DFT results

Formula	Symmetry	System	Functional	Separation of atomic planes 1 and 2 from the top after relaxation [Å]	Separation of atomic planes 2 and 3 from the top after relaxation [Å]	Separation of atomic planes 3 and 4 from the top after relaxation [Å]
cubic Al	Fm-3m	free-standing 0.92 nm thick (111) film, 4 atomic layers	r2SCAN	2.332	2.311	2.332